Simulation summary

PET-OMat-S (machine-learned potential) gives the (101) Ti₃MoRu₂ surface in P4/mmm (11.6 Å thick layer) a surface energy of 2.6 J/m2.
r2SCAN+rVV10 gives the (110) TiNi₄Al₅ surface in P4/mmm (4.0 Å thick layer) (remark: doubtful: it includes the strain energy of another functional's geometry) a surface energy of 2.0 J/m2.
PET-OMAD-S (machine-learned potential) predicts that the (0001) RhPt₄ surface in R3̄m (11.2 Å thick layer) has a surface energy of 1.5 J/m2.
PBEsol+D3(BJ) predicts that the (110) Ga₃PAs₂ surface in Cmc2₁ (11.6 Å thick layer) (remark: doubtful: it includes the strain energy of another functional's geometry) has a surface energy of 0.9 J/m2.